Computed values

Q: What does r2SCAN meta-GGA give for LuAgSi (P6̄2m, no. 189)?
A: The mean Bader basin volume (Lu) is 14.9 Å³, the mean Bader basin volume (Ag) is 20.0 Å³ and the mean Bader basin volume (Si) is 21.7 Å³.

Q: What does r2SCAN meta-GGA give for D019 Mg₃Al?
A: The mean Bader basin volume (Mg) is 9.4 Å³ and the mean Bader basin volume (Al) is 54.2 Å³.

Q: What does r2SCAN+rVV10 give for Zn₃PI₃ (Pm, no. 6)?
A: The mean Bader basin volume (Zn) is 15.9 Å³, the mean Bader basin volume (P) is 27.9 Å³ and the mean Bader basin volume (I) is 43.0 Å³.

Task: estimate the r2SCAN meta-GGA result for SrCu₄Ag (Cmmm, no. 65).
Answer: mean Bader basin volume (Sr) 18.0 Å³, mean Bader basin volume (Cu) 15.3 Å³ and mean Bader basin volume (Ag) 21.7 Å³

Task: estimate the r2SCAN meta-GGA result for PdSbS (Pca21).
Answer: mean Bader basin volume (Pd) 17.9 Å³, mean Bader basin volume (Sb) 21.9 Å³ and mean Bader basin volume (S) 21.1 Å³

Task: estimate the r2SCAN+U+rVV10 result for BaMnBr6 (C2/c).
Answer: mean Bader basin volume (Ba) 26.3 Å³, mean Bader basin volume (Mn) 9.8 Å³ and mean Bader basin volume (Br) 34.7 Å³

Task: estimate the r2SCAN meta-GGA result for LaCuIn₆ (P4/mmm, no. 123).
Answer: mean Bader basin volume (La) 27.4 Å³, mean Bader basin volume (Cu) 17.4 Å³ and mean Bader basin volume (In) 26.0 Å³

Task: estimate the r2SCAN+U result for Mg₂FeTa₂O₈ (C2/c, no. 15).
Answer: mean Bader basin volume (Mg) 4.7 Å³, mean Bader basin volume (Fe) 9.6 Å³, mean Bader basin volume (Ta) 9.4 Å³ and mean Bader basin volume (O) 13.6 Å³

Task: estimate the r2SCAN+rVV10 result for Fr2Zn3S4 (Ibam).
Answer: mean Bader basin volume (Fr) 37.5 Å³, mean Bader basin volume (Zn) 13.3 Å³ and mean Bader basin volume (S) 29.6 Å³

Task: estimate the r2SCAN meta-GGA result for barium iron arsenide (BaFe₂As₂) (I4/mmm, no. 139).
Answer: mean Bader basin volume (Ba) 26.5 Å³, mean Bader basin volume (Fe) 13.5 Å³ and mean Bader basin volume (As) 27.0 Å³

Task: estimate the r2SCAN meta-GGA result for terbium oxide hydroxide (TbO(OH)) (P2₁/m, no. 11).
Answer: mean Bader basin volume (Tb) 13.9 Å³, mean Bader basin volume (O) 14.2 Å³ and mean Bader basin volume (H) 2.6 Å³

Q: What does r2SCAN meta-GGA give for Sr₂Pt₃CuGa₄ (P4̄m2, no. 115)?
A: The mean Bader basin volume (Sr) is 17.9 Å³, the mean Bader basin volume (Pt) is 26.8 Å³, the mean Bader basin volume (Cu) is 16.8 Å³ and the mean Bader basin volume (Ga) is 15.7 Å³.

Q: What does r2SCAN meta-GGA give for W₄Mo₄Cr (Fmmm, no. 69)?
A: The mean Bader basin volume (W) is 16.6 Å³, the mean Bader basin volume (Mo) is 15.1 Å³ and the mean Bader basin volume (Cr) is 11.3 Å³.

Task: estimate the r2SCAN meta-GGA result for Ca₂ScPt₃Si₄ (P4̄m2, no. 115).
Answer: mean Bader basin volume (Ca) 13.2 Å³, mean Bader basin volume (Sc) 10.9 Å³, mean Bader basin volume (Pt) 27.0 Å³ and mean Bader basin volume (Si) 16.3 Å³

Q: What does r2SCAN+rVV10 give for Rb₄CePm₃S₈ (R3̄m, no. 166)?
A: The mean Bader basin volume (Rb) is 27.8 Å³, the mean Bader basin volume (Ce) is 20.5 Å³, the mean Bader basin volume (Pm) is 18.7 Å³ and the mean Bader basin volume (S) is 34.2 Å³.

Task: estimate the r2SCAN meta-GGA result for TiV₁₄Mo (Cmmm, no. 65).
Answer: mean Bader basin volume (Ti) 11.2 Å³, mean Bader basin volume (V) 13.6 Å³ and mean Bader basin volume (Mo) 20.5 Å³